First-principles data

crystal	symmetry	system	theory	remark	ΔEf [eV]
FeCo2Pt	P4/mmm	neutral Fe vacancy, 32-atom cell, from the pure elements	PET-OMat-S (machine-learned potential)	-	2.0
Cd2Hg5Te7	#119	neutral vacant Cd site, 28-atom cell, from the pure elements	DFT-LDA	doubtful: it includes the strain energy of another functional's geometry	2.6
Ti4TaAl5	P2/m	neutral Ta-on-Ti antisite (next to 8 Al and 4 Ti), 30-atom cell, from the pure elements	MACE-MPA-0 (machine-learned potential)	-	0.3
La3Rh7Au2	C2/m	neutral Au vacancy, 36-atom cell, from the pure elements	r2SCAN+D3(BJ)	-	1.5
HfPdAu2	#59	neutral vacant Au site, 32-atom cell, from the pure elements	r2SCAN+rVV10+SOC	doubtful: it includes the strain energy of another functional's geometry	2.0
BeZnTe2	#156	neutral antisite Te on the Zn sublattice, 36-atom cell, from the pure elements	GGA-PBEsol	-	2.9
ordered Cd0.6Hg0.4Se0.2Te0.8	#160	neutral vacant Cd site (next to 1 Se and 3 Te), 40-atom cell, from the pure elements	GGA-PBEsol	-	2.2
ordered Sr0.5Ca0.5Ga2O4	#44	neutral vacant O site (site 2 of 3), 28-atom cell, from the pure elements	DFT-LDA	doubtful: it includes the strain energy of another functional's geometry	4.3
ScMo2Al4	#139	neutral vacant Mo site, 28-atom cell, from the pure elements	r²SCAN	-	2.2
ZrTaSn2S8	#10	neutral vacant S site (site 1 of 4), 24-atom cell, from the pure elements	SevenNet-l3i5 (machine-learned potential)	doubtful: it includes the strain energy of another functional's geometry	1.4
Mo6PtGa	#200	neutral vacant Pt site, 32-atom cell, from the pure elements	optB88-vdW	doubtful: it includes the strain energy of another functional's geometry	3.6
Ti3Nb2Al2	R-3m	neutral Al-on-Ti antisite (next to 4 Al, 6 Nb and 4 Ti), 28-atom cell, from the pure elements	GGA-PBEsol	-	-0.4